Simulation summary

| formula | system | method | remark | isotropic component of the aluminum-27 hyperfine interaction [MHz] | axial part b of the aluminum-27 hyperfine interaction (A∥ = A_iso + 2b) [MHz] |
|---|---|---|---|---|---|
| α-alumina | (Vac_O–Vac_O) defect complex, charge -1, spin 1/2, about Ci symmetry, nucleus: Al with 5 O at 1.88 to 2.01 Å, 2.82 Å from the atom with the most spin, mean of 2 alike | r2SCAN on HSE06 geometries | the isotropic part lacks core polarization | 453 | 14.9 |
| aluminum nitride (AlN) | Vac_Al, charge -2, spin 1/2, about Cs symmetry, nucleus: Al with 4 N at 1.86 to 1.90 Å, 1.88 Å from the atom with the most spin | HSE06 | the isotropic part lacks core polarization | -25.9 | 1.21 |